Calculated properties

PBEsol+U run on scheelite-type ScVO4, +1.5% equibiaxial strain in (001) finished: strain energy E_s = 4.515 meV atom⁻¹, half-trace of the in-plane stress tensor (compression negative) = 4.774 GPa
TM run on 4H-Ag (P63/mmc), -2.4% uniaxial strain along [11-20] (remark: doubtful) finished: strain energy E_s = 3.559 meV atom⁻¹
BEEF-vdW run on PbSnSe2 (P4/mmm), -1.6% equibiaxial strain in (001) finished: strain energy E_s = 6.039 meV atom⁻¹, half-trace of the in-plane stress tensor (compression negative) = -2.090 GPa
DFT-HSE06 run on TiNi2 (Cmcm), ε_[010] = +2%, uniaxial finished: strain energy E_s = 1.516 meV atom⁻¹, uniaxial tensile stress (negative in compression) = 1.829 GPa
EAM (force field) run on W, ε_[111] = +1%, uniaxial finished: strain energy E_s = 1.882 meV atom⁻¹, uniaxial tensile stress (negative in compression) = 3.917 GPa
rev-vdW-DF2 run on tetradymite-type Bi2Te2Se (R-3m), [11-20], [1-100] shear strain component = +3.6% finished: strain energy E_s = 3.624 meV atom⁻¹, shearing stress = 0.953 GPa
MACE-MPA-0+D3(BJ) (machine-learned potential) run on Ga4AlP3As2 (R3m), +1.5% equibiaxial strain in (10-10) finished: strain energy E_s = 4.544 meV atom⁻¹, half-trace of the in-plane stress tensor (compression negative) = 2.260 GPa
PET-OMAD-S (machine-learned potential) run on NbPtGa (F-43m), ε_[001] = -1%, uniaxial finished: strain energy E_s = 0.711 meV atom⁻¹, uniaxial tensile stress (negative in compression) = -1.294 GPa